Simulation summary

D1a MoNi4 by PBEsol → density of states N(E) averaged over approximately E_F ± 0.2 eV 1.030 states/eV per atom, Voigt–Reuss–Hill shear modulus 103.4 GPa, Young's modulus (Voigt–Reuss–Hill average) 273.1 GPa, c11 360.6 GPa, c12 186.4 GPa, c13 211.9 GPa; vs experiment: Ni0.8Mo0.2 (alloy, Fm-3m): Young's modulus 189 GPa (film, electrodeposited, 29 wt% Mo, about 6 nm grains, nanoindentation)
Cu3Sn (No. 194) by LDA (remark: doubtful) → density of states N(E) averaged over approximately E_F ± 0.2 eV 0.276 states/eV per atom
Ti3Re4Si (No. 47) by LDA → density of states N(E) averaged over approximately E_F ± 0.2 eV 0.828 states/eV per atom
Nb2Co2In (No. 127), +3% uniaxial strain along [100], other dimensions held by r²SCAN → density of states N(E) averaged over approximately E_F ± 0.2 eV 0.762 states/eV per atom, E(ε) − E(0) 10.48 meV atom⁻¹, σ (uniaxial, tension positive) 7.322 GPa
Ta2WSiC4 (No. 156) by MS-B86bl → density of states N(E) averaged over approximately E_F ± 0.2 eV 0.470 states/eV per atom
InGaAsSb (No. 123), at 1.5 GPa by BEEF-vdW → density of states N(E) averaged over approximately E_F ± 0.2 eV 0.600 states/eV per atom, average Fermi velocity 7.770 10⁵ m/s
Pt2Ge3 (P63/mmc), on the lattice of Pt2Si3 by LDA → density of states N(E) averaged over approximately E_F ± 0.2 eV 0.317 states/eV per atom
TiNb2Si2 (No. 127), -1.5% biaxial strain in the (001) plane by PBEsol → density of states N(E) averaged over approximately E_F ± 0.2 eV 0.279 states/eV per atom, E(ε) − E(0) 8.425 meV atom⁻¹, mean in-plane stress σ_∥ (positive = tensile) -6.056 GPa
Co3GaAl2In (C2/m), -4.5% biaxial strain in the (001) plane by r²SCAN → density of states N(E) averaged over approximately E_F ± 0.2 eV 0.371 states/eV per atom, spin polarization around the Fermi energy 23.08 %, largest atomic spin magnetic moment 0.582 μ_B
Y3HfN4 (No. 65) by MS-PBEl → density of states N(E) averaged over approximately E_F ± 0.2 eV 0.138 states/eV per atom
W2CoB2 (No. 127) by PBEsol → density of states N(E) averaged over approximately E_F ± 0.2 eV 0.651 states/eV per atom
SrY4Ag5 (No. 123) by r²SCAN (remark: doubtful) → density of states N(E) averaged over approximately E_F ± 0.2 eV 0.648 states/eV per atom
BaPdSiGe2 (No. 107) by v2-sregTM → density of states N(E) averaged over approximately E_F ± 0.2 eV 0.396 states/eV per atom
Sc4SiSe3 (No. 65) by HSE06 → density of states N(E) averaged over approximately E_F ± 0.2 eV 0.309 states/eV per atom, Voigt–Reuss–Hill shear modulus 54.79 GPa, Young's modulus (Voigt–Reuss–Hill average) 135.2 GPa, Hill-averaged Poisson ratio 0.234, isotropic aggregate V_P 5.894 km/s, transverse wave speed c_T in a polycrystalline solid 3.473 km/s
Hf4AlC2Se (P-6m2) by LDA → density of states N(E) averaged over approximately E_F ± 0.2 eV 0.199 states/eV per atom
NbPtS4 (No. 10) by HSE06+D3(BJ) → density of states N(E) averaged over approximately E_F ± 0.2 eV 0.460 states/eV per atom
MgPtGa (No. 194) by PBEsol → density of states N(E) averaged over approximately E_F ± 0.2 eV 0.304 states/eV per atom, structural energy difference relative to the I4mm form -64.43 meV atom⁻¹
hexagonal TeSb2 (No. 164), at 1 GPa by TASK → density of states N(E) averaged over approximately E_F ± 0.2 eV 0.071 states/eV per atom
SrMg2Cd2 (I4/mmm) by PBEsol → density of states N(E) averaged over approximately E_F ± 0.2 eV 0.576 states/eV per atom, c11 28.31 GPa, c12 43.16 GPa, c13 33.86 GPa, c33 55.71 GPa, c44 20.46 GPa
CoPt7 (I4/mmm) by AM05 → density of states N(E) averaged over approximately E_F ± 0.2 eV 1.396 states/eV per atom, spin polarization around the Fermi energy -22.96 %, largest atomic spin magnetic moment 1.981 μ_B
LaScPtFeZn4 (Amm2) by r²SCAN → density of states N(E) averaged over approximately E_F ± 0.2 eV 0.595 states/eV per atom, spin polarization around the Fermi energy -16.73 %, largest atomic spin magnetic moment 2.671 μ_B
Cr3Zn (No. 65) by HSE06 → density of states N(E) averaged over approximately E_F ± 0.2 eV 0.371 states/eV per atom, average Fermi velocity 5.161 10⁵ m/s
CoPtNi2Cu4 (No. 107) by HISS → density of states N(E) averaged over approximately E_F ± 0.2 eV 0.277 states/eV per atom, spin polarization around the Fermi energy -10.85 %, largest atomic spin magnetic moment 2.517 μ_B
NbWSi3C5 (No. 156) by LDA → density of states N(E) averaged over approximately E_F ± 0.2 eV 0.320 states/eV per atom